ferroelectric lithium niobate [R3c], Cu_Nb
functional: r²SCAN
nearest-neighbour Cu–O distance, charge state +3: 1.80 angstrom
distance of the Cu atom from the lattice site, charge +3: 0.62 angstrom
nearest-neighbour Cu–O distance, charge state +2: 1.87 angstrom
distance of the Cu atom from the lattice site, charge +2: 0.55 angstrom
nearest-neighbour Cu–O distance, charge state -3: 1.96 angstrom
distance of the Cu atom from the lattice site, charge -3: 0.08 angstrom

alpha-molybdenum(VI) oxide, Cu_i
functional: DD-RSH-CAM
nearest-neighbour Cu–O distance, charge state +3: 1.91 angstrom
nearest-neighbour Cu–O distance, charge state +2: 1.89 angstrom
nearest-neighbour Cu–O distance, charge state 0: 1.90 angstrom
nearest-neighbour Cu–O distance, charge state -1: 1.90 angstrom